## β-pyrochlore Os2RbO6, (001) biaxial strain, ε = -2.25%
MACE-MPA-0 (machine-learned potential) results
E_strained − E_unstrained: 8.888 meV atom⁻¹
⟨σ_∥⟩ (tension positive): -4.324 GPa

## AlMo2W (Ama2), under uniaxial strain of +2.4% in the [001] direction
r²SCAN results
electronic density of states near the Fermi level (within about 0.2 eV): 0.432 states/eV per atom
E_strained − E_unstrained: 8.021 meV atom⁻¹
tension-positive uniaxial stress: 7.107 GPa